| crystal | space group | system | method | result |
|---|---|---|---|---|
| trigonal Ge3Sn | P-3m1, trigonal | -1.6% isotropic strain within the (0001) plane | PBE | lowest zone-center optical phonon frequency (negative if imaginary) 36.84 cm⁻¹ |
| trigonal tantalum heminitride | P-3m1, trigonal | uniaxial strain ∥ [0001]: -1.2% | SevenNet-l3i5 (machine-learned potential) | cell volume per atom 14 Å3/atom |